Crystal; Space group; Case; Theory; Result
Ga3B2As4Sb; R3m; -; MACE-MPA-0+D3(BJ) (machine-learned potential); bulk modulus 68 GPa
CuO; P42/mmc; (101) surface, 15.1 Å film; r²SCAN; "mean distance to the nearest neighbour 1.896 Å; distance between the film's outermost nuclei 13.62 Å; shortest distance between two atoms 1.831 Å"